Within ωB97M-V//r2SCAN+rVV10, the reaction SiH2Cl2(g) + H* → SiH2Cl* + HCl(g) (exchange with a surface group; the two bonds swap partners) at a surface C atom at a step's edge on H-saturated 4H-SiC(0001) with single-bilayer steps (2.62 nm² cell) (remark: not checked against measurements) is found to have an activation barrier (from the adsorbed state) of 3.56 eV, a transition-state energy (relative to the separated reactants) of 3.18 eV, a reverse barrier (from the adsorbed products) of 2.28 eV and an overall barrier (largest rise from any state to a later one, desorption included) of 3.56 eV.

zinc blende Al0.75Sc0.25N with Ca on 2.08% of the cation sites and Hf on 2.08% of the cation sites (stress-free, one quasi-random Al34Sc12HfCaN48 cell) was studied in r2SCAN+rVV10, where its volume per cation site equals 23.08 Å³.